According to HSE06 + spin-orbit coupling, holes in the valence band of Tl$_4$O$_3$ in P2$_1$/m has a Seebeck coefficient S at T = 600 K and doping concentration 1e+18 cm⁻³ of 638 μV/K, a Seebeck coefficient S at T = 600 K and doping concentration 1e+19 cm⁻³ of 441 μV/K, a Seebeck coefficient S at T = 600 K and doping concentration 1e+20 cm⁻³ of 255 μV/K and a Seebeck coefficient S at T = 600 K and doping concentration 1e+21 cm⁻³ of 108 μV/K.

According to HSE06 + spin-orbit coupling, holes in the valence band of Ca$_2$OTe in P4/nmm has a Seebeck coefficient S at T = 600 K and doping concentration 1e+18 cm⁻³ of 604 μV/K, a Seebeck coefficient S at T = 600 K and doping concentration 1e+19 cm⁻³ of 406 μV/K, a Seebeck coefficient S at T = 600 K and doping concentration 1e+20 cm⁻³ of 215 μV/K and a Seebeck coefficient S at T = 600 K and doping concentration 1e+21 cm⁻³ of 68 μV/K.

According to r²SCAN + spin-orbit coupling, holes in the valence band of BaZn$_2$P$_2$ in I4/mmm (remark: The undoped crystal's own electrons and holes change the coefficient by 10 μV/K or more up to 10¹⁸ per cm³ at 300 K, up to 10¹⁹ at 600 K and up to 10²⁰ at 900 K, and the second set's often at heavier doping and lower temperature too. Those values, of which some even have their sign reversed, hang on the gap, and on giving electrons and holes the same relaxation time. r2SCAN usually makes a gap too narrow. HSE06 gives these bands a gap of 0.53 eV) has a Seebeck coefficient S at T = 600 K and doping concentration 1e+18 cm⁻³ of -38 μV/K, a Seebeck coefficient S at T = 600 K and doping concentration 1e+19 cm⁻³ of 120 μV/K, a Seebeck coefficient S at T = 600 K and doping concentration 1e+20 cm⁻³ of 163 μV/K and a Seebeck coefficient S at T = 600 K and doping concentration 1e+21 cm⁻³ of 103 μV/K.

At the HSE06 + spin-orbit coupling level, conduction electrons in SrAg$_2$S$_2$ in P-3m1 shows a Seebeck coefficient S at T = 600 K and doping concentration 1e+18 cm⁻³ of -386 μV/K, a Seebeck coefficient S at T = 600 K and doping concentration 1e+19 cm⁻³ of -198 μV/K and a Seebeck coefficient S at T = 600 K and doping concentration 1e+20 cm⁻³ of -65 μV/K.

At the HSE06 + spin-orbit coupling level, conduction electrons in Ba$_2$GeO$_4$ in P2$_1$/c shows a Seebeck coefficient S at T = 600 K and doping concentration 1e+18 cm⁻³ of -463 μV/K, a Seebeck coefficient S at T = 600 K and doping concentration 1e+19 cm⁻³ of -269 μV/K and a Seebeck coefficient S at T = 600 K and doping concentration 1e+20 cm⁻³ of -104 μV/K.

According to r²SCAN + spin-orbit coupling, holes in MgCd4Se5 in R3m has a Seebeck coefficient S at T = 600 K and doping concentration 1e+18 cm⁻³ of 578 μV/K, a Seebeck coefficient S at T = 600 K and doping concentration 1e+19 cm⁻³ of 382 μV/K, a Seebeck coefficient S at T = 600 K and doping concentration 1e+20 cm⁻³ of 205 μV/K and a Seebeck coefficient S at T = 600 K and doping concentration 1e+21 cm⁻³ of 89 μV/K.

At the r²SCAN + spin-orbit coupling level, conduction electrons in Ba$_2$AgScO$_4$ in P4/mmm shows a Seebeck coefficient S at T = 600 K and doping concentration 1e+18 cm⁻³ of -708 μV/K, a Seebeck coefficient S at T = 600 K and doping concentration 1e+19 cm⁻³ of -510 μV/K, a Seebeck coefficient S at T = 600 K and doping concentration 1e+20 cm⁻³ of -313 μV/K and a Seebeck coefficient S at T = 600 K and doping concentration 1e+21 cm⁻³ of -126 μV/K.

At the r²SCAN + spin-orbit coupling level, electrons in AuSbF6 in Fm-3m (remark: The undoped crystal's own electrons and holes change the coefficient by 10 μV/K or more up to 10¹⁹ per cm³ at 600 K and up to 10¹⁹ at 900 K, and the second set's often at heavier doping and lower temperature too. Those values hang on the gap, and on giving electrons and holes the same relaxation time. r2SCAN usually makes a gap too narrow. HSE06 gives these bands a gap of 1.70 eV) shows a Seebeck coefficient S at T = 600 K and doping concentration 1e+18 cm⁻³ of -298 μV/K, a Seebeck coefficient S at T = 600 K and doping concentration 1e+19 cm⁻³ of -280 μV/K and a Seebeck coefficient S at T = 600 K and doping concentration 1e+20 cm⁻³ of -124 μV/K.

According to r²SCAN + spin-orbit coupling, conduction electrons in Sr$_2$CaIn$_2$As$_4$ in C2/m (remark: The undoped crystal's own electrons and holes change the coefficient by 10 μV/K or more up to 10¹⁸ per cm³ at 600 K and up to 10¹⁹ at 900 K, and the second set's often at heavier doping and lower temperature too. Those values hang on the gap, and on giving electrons and holes the same relaxation time. r2SCAN usually makes a gap too narrow. HSE06 gives these bands a gap of 0.73 eV) has a Seebeck coefficient S at T = 600 K and doping concentration 1e+18 cm⁻³ of -385 μV/K, a Seebeck coefficient S at T = 600 K and doping concentration 1e+19 cm⁻³ of -315 μV/K, a Seebeck coefficient S at T = 600 K and doping concentration 1e+20 cm⁻³ of -158 μV/K and a Seebeck coefficient S at T = 600 K and doping concentration 1e+21 cm⁻³ of -44 μV/K.

At the HSE06 + spin-orbit coupling level, holes in ZnGeN2 in I-42d shows a Seebeck coefficient S at T = 600 K and doping concentration 1e+18 cm⁻³ of 696 μV/K, a Seebeck coefficient S at T = 600 K and doping concentration 1e+19 cm⁻³ of 498 μV/K, a Seebeck coefficient S at T = 600 K and doping concentration 1e+20 cm⁻³ of 310 μV/K and a Seebeck coefficient S at T = 600 K and doping concentration 1e+21 cm⁻³ of 154 μV/K.

At the r²SCAN + spin-orbit coupling level, holes in SrZn(SeO4)2 in R-3 (remark: The holes are so heavy that they may hop rather than move in bands, which the calculation assumes) shows a Seebeck coefficient S at T = 600 K and doping concentration 1e+18 cm⁻³ of 868 μV/K, a Seebeck coefficient S at T = 600 K and doping concentration 1e+19 cm⁻³ of 670 μV/K, a Seebeck coefficient S at T = 600 K and doping concentration 1e+20 cm⁻³ of 471 μV/K and a Seebeck coefficient S at T = 600 K and doping concentration 1e+21 cm⁻³ of 273 μV/K.

At the r²SCAN + spin-orbit coupling level, holes in CrN2 in P-6m2 (remark: The undoped crystal's own electrons and holes change the coefficient by 10 μV/K or more up to 10¹⁸ per cm³ at 600 K and up to 10¹⁹ at 900 K, and the second set's often at heavier doping and lower temperature too. Those values hang on the gap, and on giving electrons and holes the same relaxation time. r2SCAN usually makes a gap too narrow. HSE06 gives these bands a gap of 0.47 eV) shows a Seebeck coefficient S at T = 600 K and doping concentration 1e+18 cm⁻³ of 446 μV/K, a Seebeck coefficient S at T = 600 K and doping concentration 1e+19 cm⁻³ of 382 μV/K, a Seebeck coefficient S at T = 600 K and doping concentration 1e+20 cm⁻³ of 202 μV/K and a Seebeck coefficient S at T = 600 K and doping concentration 1e+21 cm⁻³ of 78 μV/K.